DFT results

At the B3LYP-D4/C-PCM level, the first intermediate in the aqueous cleavage of the Si-Sb bond of SiH2(OH)-SbH2 (a cluster model of antimony-doped silicon) by acid hydrolysis with H3O⁺ (3 further explicit waters, etchant at 1 mol/L, associative path; at this point: with the bond whole) shows a Si–Sb_LG distance (LG: leaving group) of 2.615 Å. At the B3LYP-D4/C-PCM level, the second transition state in the aqueous cleavage of the Si-Sb bond of Si(OH)3-SbH2 (a cluster model of antimony-doped silicon) by water (3 further explicit waters, in pure water, associative path; at this point: Si-Sb breaks and H transfer) shows a Si–Sb_LG distance (LG: leaving group) of 3.309 Å and an imag. freq. (abs. value) of 94 cm-1.